Crystal & Space group & Theory & Result \\
\hline
trigonal PuAgF6 & P-31c & r2SCAN+U & spontaneous magnetization 0.24 T \\
SrNpZrO6 & P-31c & r2SCAN+U & spontaneous magnetization 0.082 T \\
CrMnIrGa & F-43m, No. 216 & r²SCAN & spontaneous magnetization 0.22 T; spin polarisation at the Fermi level 87 % \\
Ca2HfRuO6 & P21/c & r²SCAN & spontaneous magnetization 0.19 T; spin polarisation at the Fermi level -100 % \\
TiNi$_4$Pd & F-43m, No. 216 & r²SCAN & spontaneous magnetization 0.19 T; spin polarisation at the Fermi level -52 % \\
SrPdPuS$_3$ & P2$_1$/m, No. 11 & r²SCAN & spontaneous magnetization 0.37 T; spin polarisation at the Fermi level 87 % \\
BaPuO$_2$(TeO$_3$)$_2$ & C2/m, No. 12 & r2SCAN+rVV10 & spontaneous magnetization 0.12 T \\
RuV5Te12 & C2/m & r2SCAN+rVV10 & spontaneous magnetization 0.18 T; spin polarisation at the Fermi level 33 % \\
AuIrF6 & P-1 & r2SCAN+rVV10 & spontaneous magnetization 0.21 T \\
Ca$_4$PuH$_{10}$ & R-3m, No. 166 & r²SCAN & spontaneous magnetization 0.35 T; spin polarisation at the Fermi level -12 % \\
CaZn$_3$V$_4$O$_{12}$ & P-1, No. 2 & r2SCAN+U & spontaneous magnetization 0.23 T \\
YSc$_2$ZnC & P4/mmm, No. 123 & r²SCAN & spontaneous magnetization 0.073 T; spin polarisation at the Fermi level -5 % \\
TaNbFe$_4$ & F-43m, No. 216 & r²SCAN & spontaneous magnetization 1.25 T; spin polarisation at the Fermi level 45 % \\
CrNi$_2$Pd$_6$ & Fmmm, No. 69 & r²SCAN & spontaneous magnetization 0.057 T; spin polarisation at the Fermi level 68 % \\
Na$_4$Ce$_3$MnS$_8$ & R-3m, No. 166 & r²SCAN & spontaneous magnetization 0.22 T; spin polarisation at the Fermi level 100 % \\
MnV3(PO4)4 & Pm & r2SCAN+U & spontaneous magnetization 0.42 T \\